1. interstitial N at the coincidence interface of NiAl(110) with bcc Ta(110), one solute atom per 0.70 nm², matched at 2:3 surface cells, rotated by 0°, Ta strained by 0.1% and 0.1%: DFT (r2SCAN) (remark: not checked against measurements; an idealized interface, with no sites tried inside the Ta; the conductor would break within itself first) free-surface segregation energy (interstitial, bulk NiAl reference, solute on the NiAl fracture face, negative = binding) -1.80 eV
2. Mo_2 on clean W-terminated WC(0001), most stable structure located, not reacted with the substrate: RPBE (remark: the same calculation in r2SCAN+rVV10 missed its lab check) energy gain per atom on clustering of isolated adatoms (positive if clustering is favourable) 0.12 eV, E_(N−1) + E_1 − E_N (adsorbed clusters and isolated adatom) 0.23 eV, formation energy per atom relative to the bulk metal 1.16 eV, E_b/n relative to isolated gas-phase atoms (positive = bound) 4.49 eV
3. beta-trisilicon tetranitride, Ti–vacancy defect pair (Ti_Si–V_N), charge -2, spin 1/2, on the N site with 3 Si at a mean 1.74 Å, about Cs symmetry, nucleus: Ti with 3 N at 2.00 to 2.02 Å, part of the defect and with the most spin: r²SCAN on HSE06 geometries Voronoi atomic spin population ρ 0.781 electrons
4. α-quartz silicon dioxide in P3221, No. 154, Ir interstitial (Ir_i), total magnetic moment 0 μB for q = -1 and 1 μB for q = -2, metastable configuration at q = -1: DFT (r2SCAN) (remark: this method missed its lab check) E(−1/−2) - E_VBM 5.22 eV, E_CBM - E(−1/−2) 1.39 eV
5. clean monoclinic HfO2(001) surface, etch step *HfF3 + HF(g) → *HfF3-F + H (on 1 OH) (HF splitting its H-F bond; once the site has reacted with 3 HF), lateral cell area of 1.06 nm²: r²SCAN+rVV10 (remark: the surface is metastable, as it has a lower form) ZPE contribution to the adsorption energy of the unreacted adsorbed state 0.08 eV, zero-point contribution to the reaction energy, referenced to the separated reactants and taken to the product 0.14 eV
6. O adsorbed on L1_2-Al3Lu(111) (one atom per surface cell), slab cell with in-plane area A = 120 Å^2: LAK + Boltzmann transport (remark: the same calculation in r2SCAN missed its lab check on pure metals) degree of diffuse electron scattering, 1 - p (0 when purely specular) 0.745, resistivity increase due to surface scattering times film thickness, per surface, for thick films 16.46 μΩ cm nm, diffuse scattering cross section per defect 12.1 Å², Δ(ρt)/n_d with n_d in nm⁻² (clean surface as reference) 2.68 μΩ cm nm
7. one Ti-for-Si substitution 4.5 Å deep in CoSi2(111) with Si termination: BEEF-vdW on rescaled rev-vdW-DF2 geometries (remark: the same calculation in rev-vdW-DF2 missed its lab check on pure metals; the thin clean slab is slightly more stable with its upper planes slid) energy to replace one silicon atom with titanium using the elemental solids as reservoirs -0.13 eV, E_segr from a like site at 6.1 Å depth to this site (negative if exothermic) 0.03 eV
8. InAs (F-43m) with a substitutional cadmium concentration of 1.1×10²¹ cm⁻³ (6.25% of the indium sublattice), periodic doping, neutral charge state, lattice vectors held at pristine r2SCAN+rVV10 values, SOC off: HSE06 on r²SCAN geometries (remark: this method missed its lab check) calculated shift in bandgap energy from the undoped to the doped crystal (host-like band edges) -0.005 eV
9. gaseous BCl2(OMe), name: dichloro(methoxy)borane: ωB97M-V//ωB97X-D3(BJ) (remark: not checked against measurements; the ion is at best metastable) EA_adiab -0.40 eV, anion vertical detachment energy 1.44 eV
10. the aqueous equilibrium [SiO(OH)3]⁻ + C2H4O3 ⇌ [Si(C2H2O3)(OH)3]⁻ + H2O, ligand, in any protonation state: glycolate: DLPNO-CCSD(T)/CBS//B3LYP-D4 plus ωB97M-V/SMD solvation with no outer waters (remark: not checked against measurements, and ωB97M-V/SMD's mean absolute error on binding constants is 8.1 log units) base-10 logarithm of the equilibrium constant at 25 °C 9.8
11. bare (0001) face of ruthenium, H2 adsorbed on a full inhibitor layer of aniline (bound by aniline → C6H6N* + ½ H2; 1.9 per nm²), lateral cell area: 1.57 nm²: RPBE//r²SCAN+rVV10 (remark: r2SCAN+rVV10 missed its lab check on layers' densities and losses) energy change on adsorption of the intact molecule (negative if bound) -0.04 eV
12. MoO2Cl2 on unpassivated GaN(10-10), adsorbed without dissociation, 1.01/nm²: r²SCAN+rVV10 (remark: partly dissociated, with a bond stretched by over 18%; at best metastable, as a reacted form is lower in r2SCAN+rVV10) q_ads (Bader, net) -0.36 e, vacuum level shift upon adsorption 0.65 eV
13. phosphosilicate glass (PSG) with P:Si = 1:8 (Si32P4O74 model), one CO2 molecule, at one cell's limiting aperture, a ring window of 10 Si and 10 O atoms, centered 2.09 Å from the closest atom of the undeformed glass, nearest contact C–O 2.52 Å: r²SCAN+rVV10 (remark: not checked against measurements; the glass is a bond-switching model) overall permeation barrier along the optimal minimum-energy path (MEP) through the glass, referenced to the isolated gas species 0.64 eV, diffusion activation energy E_D (maximum along the most favourable pathway through the glass, measured from the most stable site) 1.19 eV, ΔZPE (permeation barrier) 0.05 eV
14. zinc(II) oxide in P63mc, No. 186, Be_Zn at the (10-10) IDB* inversion domain boundary, charge state 0: HSE06 on r²SCAN geometries (remark: not checked against measurements) segregation energy at the site closest to the fault plane (negative = bound) -0.061 eV, minimum segregation energy among sites near the fault, negative if attractive -0.093 eV
15. polar o-phase (Pca21) ZrO2 (111) film with 5 layers of metal ions and vacuum on both sides, polar c direction, relaxed lateral lattice parameters, as-cut area basis, both faces bare: PBEsol on r²SCAN+rVV10 geometries (remark: not checked against measurements; includes the effect of the field from its faces' net charge) surface excess energy per unit area relative to the parent crystal, averaged over both sides 1.248 J m-2, energy with respect to the bulk monoclinic (P21/c) phase 408.8 meV per cation
16. bare (111) face of copper, reaction HfI4 → HfI3* + I* at a full inhibitor layer of acetic acid (bound by AcOH → C2H3O2* + ½ H2; 6.7 per nm²), less one molecule per cell,, lateral cell area: 1.48 nm²: rev-vdW-DF2//r²SCAN+rVV10 (remark: not checked against measurements; the inhibitors move aside, over an unknown barrier) ΔE_rxn (separated reactants → adsorbed products) -2.31 eV